pyrite-type GeN2, C_{N}, 1 in every 16 substituted | GGA-PBEsol | calculated maximum gap around the Fermi energy 1.967 eV | calculated electronic gap between occupied and empty levels 0.000 eV
Sr2Ti3O8 (strontium titanium oxide) in C2/m, Sc_{Ti} (site 2 of 2), 1 in every 6 substituted | HSE | calculated maximum gap around the Fermi energy 3.737 eV | calculated electronic gap between occupied and empty levels 0.000 eV | total magnetization of the cell 1 μB | max. atomic spin moment m_s 0.234 μB
β-GaN, Ni_{Ga}, 1 in every 16 substituted | r²SCAN | calculated maximum gap around the Fermi energy 1.173 eV | calculated electronic gap between occupied and empty levels 1.173 eV [measured: undoped GaN (zincblende, F-43m): band gap = 3.23 eV (298 K)]
SrIn2I4 (strontium indium iodide) in C2/m, Te_{I} (3-fold site), 1 in every 20 substituted | HSE | calculated maximum gap around the Fermi energy 1.811 eV | total magnetization of the cell 1 μB | max. atomic spin moment m_s 0.226 μB
TlHfS2F in P21/m, neutral Hf vacancy, 30-atom cell | HSE | calculated maximum gap around the Fermi energy 1.739 eV | calculated electronic gap between occupied and empty levels 1.739 eV
C2BiO3 in C2/m, neutral V_{C}, 36-atom supercell | GW (G0W0@r²SCAN) | calculated maximum gap around the Fermi energy 3.687 eV | calculated electronic gap between occupied and empty levels 3.687 eV
Cu2CdSnS3Se in Cm | GGA-PBEsol | calculated maximum gap around the Fermi energy 0.256 eV | calculated electronic gap between occupied and empty levels 0.025 eV
Mn2FeTaO6 (manganese iron tantalum oxide) in R3, neutral V_{Mn} (site 2 of 2), 40-atom supercell | r²SCANh | calculated maximum gap around the Fermi energy 1.499 eV | calculated electronic gap between occupied and empty levels 1.499 eV | total magnetization of the cell 23 μB | max. atomic spin moment m_s 4.330 μB